Ge3TiO8 in Pmmm, on the lattice of Ge3SiO8 | WC | calculated direct band gap 1.335 eV
CdSbO₂F in P2₁/m, (100) in-plane biaxial strain of +1%, no out-of-plane cell relaxation | LDA | calculated direct band gap 2.028 eV
ordered Mg₀.₄Zn₀.₆O in I4̄m2, P = 6 GPa | HSE06 | calculated direct band gap 3.236 eV; vs measured: Mg0.4Zn0.6O (alloy, wurtzite, P63mc): optical gap 4.35 eV (film, 298 K, direct-gap plot, excitonic edge, barrier layer, optical transmittance)
CuIn2PSe2 in I-4m2 | HSE06 | calculated direct band gap 0.806 eV | hole conductivity effective mass (directional harmonic mean) 0.231 m_0
Ga3AlP4 in P-4m2 | PBEsol | calculated direct band gap 1.485 eV
YGaN₂ in P4̄m2, -0.5% [100] uniaxial strain | CAM-B3LYP | calculated direct band gap 5.873 eV
Ag3Tl2BiO6 in C2/m, +1.6% biaxial strain in the (100) plane | HSE06 | calculated direct band gap 2.423 eV | strain energy Es 2.864 meV atom⁻¹ | direction-averaged in-plane stress σip (positive for tension) 1.710 GPa
AlInN2 in P-4m2, +1% uniaxial strain along [100] | r²SCANh | calculated direct band gap 2.152 eV; vs measured: Al0.5In0.5N (alloy, wurtzite, P63mc): optical gap 2.56 eV (film, sputtered on sapphire, degenerate n-type 10^20-10^21 cm-3, Burstein-Moss shifted)
Ga₂In₂TeS₃Se₂ in P1 | evGW@r²SCAN | calculated direct band gap 2.674 eV
CdPtSn₂O₆ in Cmmm | HSE06 (remark: doubtful) | calculated direct band gap 1.520 eV
SnGe3Si6 in Imm2 | HSEsol | calculated direct band gap 0.580 eV
In₂Al₅Sb₄As₃ in R3m, P = 3 GPa | HSE06 | calculated direct band gap 1.254 eV
potassium silyl (KSiH₃) in P2₁/m | WC | calculated direct band gap 2.006 eV
YCdInO₄ in R3m | SCAN0 | calculated direct band gap 3.373 eV
Be2CuAlTe4 in I-42m | HISS | calculated direct band gap 2.751 eV
LiLaNCl in R3m | PBEsol | calculated direct band gap 2.401 eV